{"formula": "monoclinic Zn₂GeSiN₄", "sg": "P2₁", "xc": "DFT-r2SCAN", "density ρ [g/cm3]": 5.53, "signed distance to the hull of all other phases (positive above) [meV atom⁻¹]": 6, "cohesive energy Ec [eV/atom]": 4.48}
{"formula": "tetragonal Ba₃TiO₅", "sg": "P4/ncc", "xc": "DFT-r2SCAN", "density ρ [g/cm3]": 5.57, "cohesive energy Ec [eV/atom]": 5.96}
{"formula": "Sc2Fe12P7", "sg": "P-6", "case": "no spin", "xc": "DFT-r2SCAN", "density ρ [g/cm3]": 6.88, "cohesive energy Ec [eV/atom]": 4.66, "density of states at the Fermi energy [per eV per atom]": 0.635}
{"formula": "orthorhombic KGdCuO₃", "sg": "Immm", "xc": "r2SCAN+U", "density ρ [g/cm3]": 5.80, "signed distance to the hull of all other phases (positive above) [meV atom⁻¹]": 125}
{"formula": "rhombohedral Zr₃TaC₂N₂", "sg": "R3̄m", "xc": "DFT-r2SCAN", "density ρ [g/cm3]": 8.74, "signed distance to the hull of all other phases (positive above) [meV atom⁻¹]": -3, "cohesive energy Ec [eV/atom]": 7.66, "density of states at the Fermi energy [per eV per atom]": 0.29}
{"formula": "tetragonal NiGaCrO₄", "sg": "P4₁22", "xc": "r2SCAN+U", "density ρ [g/cm3]": 5.74, "signed distance to the hull of all other phases (positive above) [meV atom⁻¹]": -29}
{"formula": "trigonal La₆N₅", "sg": "P3̄m1", "xc": "r2SCAN+rVV10", "density ρ [g/cm3]": 6.62, "signed distance to the hull of all other phases (positive above) [meV atom⁻¹]": -5, "cohesive energy Ec [eV/atom]": 5.95, "density of states at the Fermi energy [per eV per atom]": 0.38}
{"formula": "trigonal SrCrReO₆", "sg": "P312", "xc": "DFT-r2SCAN", "density ρ [g/cm3]": 5.78, "signed distance to the hull of all other phases (positive above) [meV atom⁻¹]": 41, "cohesive energy Ec [eV/atom]": 5.67}
{"formula": "tetragonal La₅SbTe₄", "sg": "I4/mmm", "xc": "r2SCAN+rVV10", "density ρ [g/cm3]": 6.49, "signed distance to the hull of all other phases (positive above) [meV atom⁻¹]": 6, "cohesive energy Ec [eV/atom]": 5.19, "density of states at the Fermi energy [per eV per atom]": 0.62}
{"formula": "Y4Cu3Sb8", "sg": "P-4m2", "case": "no spin", "xc": "r2SCAN+rVV10", "density ρ [g/cm3]": 7.12, "cohesive energy Ec [eV/atom]": 4.23, "density of states at the Fermi energy [per eV per atom]": 0.257}
{"formula": "NaMgBO3", "sg": "C2/m", "xc": "DFT-r2SCAN", "density ρ [g/cm3]": 2.97, "cohesive energy Ec [eV/atom]": 5.54}
{"formula": "TlScMo2O8", "sg": "P-3m1", "xc": "DFT-r2SCAN", "density ρ [g/cm3]": 4.35, "signed distance to the hull of all other phases (positive above) [meV atom⁻¹]": 7, "cohesive energy Ec [eV/atom]": 5.73}
{"formula": "Mg3In", "sg": "P63/mmc", "xc": "DFT-r2SCAN", "density ρ [g/cm3]": 3.53, "signed distance to the hull of all other phases (positive above) [meV atom⁻¹]": -7, "cohesive energy Ec [eV/atom]": 1.99, "density of states at the Fermi energy [per eV per atom]": 0.43}
{"formula": "YAP (YAlO₃)", "xc": "r2SCAN+U", "density ρ [g/cm3]": 5.35, "signed distance to the hull of all other phases (positive above) [meV atom⁻¹]": -2, "experimental value": "density 5.35 g/cm³ (orthorhombic, single crystal, undoped)"}
{"formula": "orthorhombic Sc₃GeSe₂", "sg": "Immm", "xc": "DFT-r2SCAN", "density ρ [g/cm3]": 4.90, "signed distance to the hull of all other phases (positive above) [meV atom⁻¹]": -19, "cohesive energy Ec [eV/atom]": 5.11, "density of states at the Fermi energy [per eV per atom]": 0.31}
{"formula": "tetragonal LaHg₂Bi", "sg": "P4/mmm", "xc": "DFT-r2SCAN", "density ρ [g/cm3]": 10.94, "signed distance to the hull of all other phases (positive above) [meV atom⁻¹]": 51, "cohesive energy Ec [eV/atom]": 2.39, "density of states at the Fermi energy [per eV per atom]": 0.37}
{"formula": "orthorhombic Mg₂Rh₃Al", "sg": "Cmmm", "xc": "DFT-r2SCAN", "density ρ [g/cm3]": 7.53, "signed distance to the hull of all other phases (positive above) [meV atom⁻¹]": 2, "cohesive energy Ec [eV/atom]": 4.64, "density of states at the Fermi energy [per eV per atom]": 0.35}
{"formula": "tetragonal SrPrCo₄P₄", "sg": "P4/mmm", "xc": "DFT-r2SCAN", "density ρ [g/cm3]": 6.10, "signed distance to the hull of all other phases (positive above) [meV atom⁻¹]": 6, "density of states at the Fermi energy [per eV per atom]": 0.50}
{"formula": "Mn8H5", "sg": "P-4m2", "xc": "DFT-r2SCAN", "density ρ [g/cm3]": 6.12, "signed distance to the hull of all other phases (positive above) [meV atom⁻¹]": -2, "cohesive energy Ec [eV/atom]": 2.93, "density of states at the Fermi energy [per eV per atom]": 0.23}
{"formula": "monoclinic Sc₃Se₄", "sg": "C2/m", "xc": "r2SCAN+rVV10", "density ρ [g/cm3]": 4.77, "signed distance to the hull of all other phases (positive above) [meV atom⁻¹]": 52, "cohesive energy Ec [eV/atom]": 5.28, "density of states at the Fermi energy [per eV per atom]": 0.23}
{"formula": "monoclinic Ca₂Cu₃Si₅", "sg": "Pm", "xc": "DFT-r2SCAN", "density ρ [g/cm3]": 4.17, "signed distance to the hull of all other phases (positive above) [meV atom⁻¹]": 62, "cohesive energy Ec [eV/atom]": 4.26, "density of states at the Fermi energy [per eV per atom]": 0.27}
{"formula": "orthorhombic Ba₃ZnO₄", "sg": "Pnma", "xc": "r2SCAN+rVV10", "density ρ [g/cm3]": 6.44, "signed distance to the hull of all other phases (positive above) [meV atom⁻¹]": 80, "cohesive energy Ec [eV/atom]": 4.99}
{"formula": "tetragonal HfTi₄Bi₄", "sg": "I4/m", "xc": "DFT-PBEsol", "density ρ [g/cm3]": 9.77, "signed distance to the hull of all other phases (positive above) [meV atom⁻¹]": 24, "density of states at the Fermi energy [per eV per atom]": 1.25}
{"formula": "tetragonal MgFeGe", "sg": "P4/nmm", "xc": "revTPSS", "density ρ [g/cm3]": 5.47, "density of states at the Fermi energy [per eV per atom]": 0.43}
{"formula": "monoclinic Zn₃Ni₃Sb₄O₁₆", "sg": "P2₁/c", "xc": "r2SCAN+U", "density ρ [g/cm3]": 6.26, "signed distance to the hull of all other phases (positive above) [meV atom⁻¹]": 143}
{"formula": "Mg3Ga2Se6", "sg": "R3", "xc": "r2SCAN+rVV10", "density ρ [g/cm3]": 3.98, "signed distance to the hull of all other phases (positive above) [meV atom⁻¹]": 52, "cohesive energy Ec [eV/atom]": 3.58}
{"formula": "monoclinic Mn₃O₅(OH)", "sg": "Cm", "xc": "DFT-r2SCAN", "density ρ [g/cm3]": 4.75, "signed distance to the hull of all other phases (positive above) [meV atom⁻¹]": 12, "cohesive energy Ec [eV/atom]": 4.78}
{"formula": "orthorhombic Y₂RhGe", "sg": "Amm2", "xc": "DFT-r2SCAN", "density ρ [g/cm3]": 6.61, "signed distance to the hull of all other phases (positive above) [meV atom⁻¹]": 45, "cohesive energy Ec [eV/atom]": 5.31, "density of states at the Fermi energy [per eV per atom]": 0.63}
{"formula": "PbZrO4", "sg": "I41/a", "xc": "r2SCAN+rVV10", "density ρ [g/cm3]": 8.32, "signed distance to the hull of all other phases (positive above) [meV atom⁻¹]": 38, "cohesive energy Ec [eV/atom]": 5.79}
{"formula": "rhombohedral Zr₂NiAl₃", "sg": "R3̄m", "xc": "DFT-r2SCAN", "density ρ [g/cm3]": 5.38, "signed distance to the hull of all other phases (positive above) [meV atom⁻¹]": 6, "cohesive energy Ec [eV/atom]": 5.10, "density of states at the Fermi energy [per eV per atom]": 0.27}
{"formula": "Y2MgS3", "sg": "P-3m1", "xc": "DFT-r2SCAN", "density ρ [g/cm3]": 4.10, "signed distance to the hull of all other phases (positive above) [meV atom⁻¹]": 42, "cohesive energy Ec [eV/atom]": 5.16, "density of states at the Fermi energy [per eV per atom]": 0.29}
{"formula": "orthorhombic CaCd₂O₃", "sg": "Cmcm", "xc": "DFT-r2SCAN", "density ρ [g/cm3]": 5.55, "signed distance to the hull of all other phases (positive above) [meV atom⁻¹]": 69, "cohesive energy Ec [eV/atom]": 3.97}